With rev-vdW-DF2, we obtain for Al/Ru-terminated RuAl(110) with B in a subsurface interstitial position (B coverage of 1.3 atoms/nm², most favorable site 2.15 to 4.3 Å beneath the surface) a height of B above the clean surface's top atoms of -3.11 Å, a distance from B to the nearest Al of 1.99 Å, a distance from B to the nearest Ru of 2.05 Å and a Bader charge of B of -0.87 e. With rev-vdW-DF2, we obtain for Ni/Si-terminated NiSi(010) with B in a subsurface interstitial position (with b < a < c, B loading of 1.7 atoms/nm², energetically preferred site down to 2.15 Å beneath the surface) (remark: a host atom moved far off its site; metastable, as a structure with a displaced host atom lies over 1 eV lower) a height of B above the clean surface's top atoms of -1.50 Å, a distance from B to the nearest Si of 2.05 Å, a distance from B to the nearest Ni of 2.06 Å and a Bader charge of B of -1.32 e. With rev-vdW-DF2, we obtain for atomic boron adsorbed on the Si–Ti-terminated (0001) surface of Ti₅Si₃ (boron coverage of 2.1 nm⁻², most stable position) a height of B above the clean surface's top atoms of 0.85 Å, a distance from B to the nearest Si of 2.07 Å, a distance from B to the nearest Ti of 2.08 Å and a Bader charge of B of -1.24 e.